DFT results

formula & space group & system & method & AMSET input longitudinal modulus [GPa] \\
\hline
Ag$_2$MgSiSe$_4$ & I$\bar{4}$, no. 82 & - & strained cells' stresses (r²SCAN+rVV10) & 71 \\
Mg$_3$SeS$_2$ & Cc, no. 9 & - & strained cells' stresses (r²SCAN) & 83 \\
AuAsS & Pca21 & - & strained cells' stresses (r²SCAN+D4) & 70 \\
AgZn$_3$InS$_5$ & P1, no. 1 & - & strained cells' stresses (r²SCAN) & 104 \\
ordered Hg$_{0.25}$Zn$_{0.75}$S & Pmn2$_1$, no. 31 & - & strained cells' stresses (r²SCAN) & 111 \\
rock-salt InN & Fm-3m & - & strained cells' stresses (r²SCAN) & 332 \\
hafnium diselenide & P$\bar{3}$m1, no. 164 & temperature: 600, bands: hse06, carriers: electrons, doping: 19 & strained cells' stresses (r²SCAN+rVV10) & 68 \\
orthorhombic magnesium tin nitride & - & - & strained cells' stresses (r²SCAN) & 221 \\
ScIn$_3$S$_6$ & R3, no. 146 & - & strained cells' stresses (r²SCAN) & 124 \\
ordered CuGaTe$_{0.5}$Se$_{1.5}$ & C2, no. 5 & - & strained cells' stresses (r²SCAN) & 106 \\
WTeSe & P$\bar{3}$m1, no. 164 & temperature: 900, carriers: electrons, doping: 19 & strained cells' stresses (r²SCAN+rVV10) & 74 \\
LiHgI$_3$ & Cmc2$_1$, no. 36 & - & strained cells' stresses (r²SCAN+rVV10) & 24 \\
Bi$_2$SnTe$_4$ & R$\bar{3}$m, no. 166 & - & strained cells' stresses (r²SCAN+rVV10) & 60 \\
monticellite (CaMgSiO4) & Pnma & - & strained cells' stresses (r²SCAN) & 191 \\
HfSnO$_3$ & R$\bar{3}$, no. 148 & - & strained cells' stresses (r²SCAN+rVV10) & 75 \\
ZrCuSiAs-type LaZnAsO & - & temperature: 300, bands: hse06, carriers: electrons, doping: 19 & strained cells' stresses (r²SCAN) & 132 \\
BaIn2As2 & P2/m & - & strained cells' stresses (r²SCAN) & 84 \\
Tl$_2$HfTe$_3$ & P2$_1$/m, no. 11 & temperature: 600, carriers: electrons, doping: 19 & strained cells' stresses (r²SCAN+rVV10) & 53 \\
MgZnS2 & P-4m2 & - & strained cells' stresses (r²SCAN+rVV10) & 105 \\
BaTeS$_3$ & Pnma, no. 62 & - & strained cells' stresses (r²SCAN) & 47 \\
SrGeOSe2 & P212121 & - & strained cells' stresses (r²SCAN+rVV10) & 52 \\
thorium oxytelluride & P4/nmm, no. 129 & - & strained cells' stresses (r²SCAN+rVV10) & 158 \\
defect chalcopyrite mercury gallium telluride & - & - & strained cells' stresses (r²SCAN+rVV10) & 59 \\
NaInSe$_2$ & R$\bar{3}$m, no. 166 & temperature: 300, carriers: electrons, doping: 19 & strained cells' stresses (r²SCAN+rVV10) & 84 \\